Computed values

| Formula | System | Functional | Remark | Segregation energy ΔE_seg from a bulk Ru substitutional site (negative if bound) [eV] |
|---|---|---|---|---|
| Ti at the hcp Ru Σ7 (213̄0)[0001] symmetric tilt GB | Ru-site substitution, d = 2.3 Å from the GB plane, GB area per solute 0.61 nm² | DFT-r2SCAN | this method missed its lab check | -0.36 |